decomposition of CH3CH2OH* into CH3CH2O* and H* over Ir(111) with MeCp preadsorbed at 1.9 × 10¹⁴ cm⁻², A = 1.61 nm² by harmonic transition-state theory on r2SCAN+rVV10//rev-vdW-DF2 (remark: the same calculation in rev-vdW-DF2 missed its lab check on clean surfaces' barriers) → log10 of the forward rate constant in s⁻¹ (200 °C) 7.0, log10 of the forward rate constant in s⁻¹ (300 °C) 7.9, log10 of the forward rate constant in s⁻¹ (400 °C) 8.6, log10 of the backward rate constant in s⁻¹ (300 °C, per site at unit coverages) 7.9
reaction Ru(C6H6)(chd)* → Ru(chd)* + C6H6* on Ru(10-15) precovered with 5.9 CO per nm², 1.69 nm² cell, chd: 1,3-cyclohexadiene by harmonic transition-state theory on r2SCAN+rVV10//rev-vdW-DF2 (remark: the same calculation in rev-vdW-DF2 missed its lab check on clean surfaces' barriers; an adsorbate's ring lies on the surface, and has nearly left its metal; the barrier may be too high, as the path starts above the reactants' lowest state; may be too fast, as any rise to the separated fragments isn't counted) → log10 of the forward rate constant in s⁻¹ (200 °C) 6.3, log10 of the forward rate constant in s⁻¹ (300 °C) 7.4, log10 of the forward rate constant in s⁻¹ (400 °C) 8.3
reaction Rh(acac)(cod)* + O* → Rh(cod)* + CH3C(O)2CHC(CH3)O* on Rh(211), acac: acetylacetonate, cod: 1,5-cyclooctadiene by harmonic transition-state theory on r2SCAN+rVV10//rev-vdW-DF2 (remark: the same calculation in rev-vdW-DF2 missed its lab check on barriers; the path may rise further; a lower path, on which other bonds change too, may exist; the barrier may be far too high, as the path may not begin at the reactant's lowest pose; only an estimate, as no saddle converged; the slab's lower magnetic state isn't used) → log10 of the forward rate constant in s⁻¹ (200 °C, per site at unit coverages) -8.9, log10 of the forward rate constant in s⁻¹ (300 °C, per site at unit coverages) -5.3, log10 of the forward rate constant in s⁻¹ (400 °C, per site at unit coverages) -2.8, log10 of the backward rate constant in s⁻¹ (300 °C, per site at unit coverages) -4.8
reaction of 1,3-cyclohexadiene (chd*) to cyclo[CH2CHCHCHCHCH]* + H* on (CH3)3CN-covered Mo(110) with 2.9 (CH3)3CN per nm², 1.75 nm² cell, chd: 1,3-cyclohexadiene by harmonic transition-state theory on optB88-vdW//rev-vdW-DF2 (remark: the same calculation in rev-vdW-DF2 missed its lab check on clean surfaces' barriers; may be too fast, as any rise to the separated fragments isn't counted) → log10 of the forward rate constant in s⁻¹ (200 °C) 10.1, log10 of the forward rate constant in s⁻¹ (300 °C) 10.6, log10 of the forward rate constant in s⁻¹ (400 °C) 11.0